Simulation summary

Within one-shot HSE06 on r²SCAN+rVV10 orbitals and geometries, a free-standing (111) film of 6 cation layers cut from polar orthorhombic (Pca21) HfO2 (polar axis c, with 1 × (OH⁻ added on the positive face and H⁺ added on the negative face), doped with 2 Y for Hf and 1 O vacancy per 45 Å² cell, dopants in the outermost cation layer at the polarization's positive face) (remark: not checked against measurements; includes a lasting rearrangement of the host) is found to have a solution energy relative to bixbyite Y2O3 and monoclinic HfO2 of -0.932 eV per Y.
Within r²SCAN on r²SCAN+rVV10 geometries, an isolated slab with 6 metal-atom layers built from bulk ferroelectric Pca21 ZrO2 in the (001) orientation (polar axis c, 1×2 cell, with 2 × (OH⁻ added on the positive face and H⁺ added on the negative face), doped with 1 Y for Zr and 1 interstitial H per 53 Å² cell, dopants in the middle layers) (remark: not checked against measurements) is found to have a doping energy with bixbyite Y2O3 and H2O as reservoirs and monoclinic ZrO2 as product phase of -0.127 eV per Y.
a free-standing (-111) slab of monoclinic (P21/c) Hf0.5Zr0.5O2 with 6 cation layers (Hf and Zr in alternate planes, bare, doped with 1 Y for Hf and 1 interstitial H per 44 Å² cell, dopants in the outermost cation layer) was studied in r²SCAN+rVV10 (remark: not checked against measurements), where its doping energy with bixbyite Y2O3 and H2O as reservoirs and monoclinic HfO2 as product phase equals -1.725 eV per Y and its dopant-induced shift in the vacuum-level step ΔE_vac (dopant side minus far side) equals -0.93 eV.